Simulation summary

Crystal  Symmetry  Case  Functional  Remark  Result
strontium oxide (SrO4)  C2/c, #15  -  HSE06  -  lowest optical phonon frequency at Γ (imaginary shown as negative) -245.4 cm^-1
hexagonal WSi2  P6_222, #180  +1% biaxial strain in the (10-10) plane  r2SCAN  -  total energy per atom referenced to zero strain 4.469 meV atom⁻¹; average in-plane stress (σxx + σyy)/2 (tensile > 0) 5.275 GPa
intermetallic Hf2MoTl  Cmmm, #65  -  LDA (VWN)  -  density of electronic states g(E) within roughly 0.4 eV on either side of the Fermi level 0.598 states/eV per atom
Sr3PBr3  Pm-3m, #221  -  PBEsol+D3(BJ)-ATM  -  lowest optical phonon frequency at Γ (imaginary shown as negative) 20.96 cm^-1; birefringence (ne − no) 0.000
niobium arsenide (NbAs)  I4_1md, #109  -  PBEsol  -  lowest optical phonon frequency at Γ (imaginary shown as negative) 149.8 cm^-1
MgGa2S2Te2  C2, #5  -  HSE06  -  lowest optical phonon frequency at Γ (imaginary shown as negative) 65.34 cm^-1
ordered Mg2Sn0.25Ge0.75  Pm-3m, #221  -  WC  doubtful: it includes the strain energy of another functional's geometry  energy relative to the composition-weighted average of Mg2Ge and Mg2Sn in their Fm-3m forms 11.80 meV atom⁻¹
BiBr3  C2/m  +0.5% biaxial strain in the (001) plane  N12  -  calculated smallest direct gap 2.724 eV
ordered ZnS0.25Se0.75  P3m1, #156  -1% biaxial strain in the (0001) plane  r2SCAN  without LO-TO splitting  highest-frequency Γ mode without LO–TO splitting 319 cm^-1
yttrium ruthenium rhodium arsenide (YRuRhAs2)  I-4m2, #119  -  r2SCAN  -  heat of formation -0.8 eV atom⁻¹
FrBrCl  C2/m, #12  at 3 GPa  r2SCAN  -  volume 36 Å3/atom
ordered In0.75Al0.25P  Pmm2, #25  -  PET-OMat-S (machine-learned potential)  -  volume 25 Å3/atom
chalcopyrite CdSiAs2  I-42d  +1.5% shear strain between [110] and [001]  MACE-MPA-0 (machine-learned potential)  -  total energy per atom referenced to zero strain 0.572 meV atom⁻¹; shear stress 0.493 GPa
magnesium zirconium nitride (MgZr3N)  Pm-3m, #221  on the lattice of MgTi3N  PBEsol  -  density of electronic states g(E) within roughly 0.2 eV on either side of the Fermi level 0.357 states/eV per atom; orientationally averaged unscreened plasma frequency 4.516 eV; direction-averaged resistivity scaling figure of merit (ρ0λ) 13.74 10⁻¹⁶ Ω m²
strontium platinum oxide (Sr3PtO4)  I4/mmm, #139  -  r2SCAN  doubtful: two programs disagree under PBEsol  heat of formation -2.4 eV atom⁻¹
ordered InP0.8Sb0.2  R3m, #160  -  r2SCAN  doubtful  mean phonon thermal conductivity κph at a temperature of 300 K 15.41 W/m-K; κL,c(300 K) 9.186 W/m-K; Tr(κL)/3 at 300 K with zero isotopic mass variance 15.48 W/m-K